[DFT-r2SCAN] Ga3AlP4 (P-4m2, tetragonal), (001) biaxial strain, ε = -1.5%: out-of-plane strain ε⊥ for the (001) orientation = 1.314 %
[DFT-r2SCAN] Mg2Cd3Se5 (I-4m2, tetragonal), (001) biaxial strain, ε = +0.5%: out-of-plane strain ε⊥ for the (001) orientation = -0.743 %
[DFT-r2SCAN] TiZn2Si (P4/mmm), +2% biaxial strain in the (001) plane: out-of-plane strain ε⊥ for the (001) orientation = -1.198 %
[DFT-r2SCAN] PdCo8 (I4/mmm), +2% biaxial strain in the (001) plane: out-of-plane strain ε⊥ for the (001) orientation = -2.524 %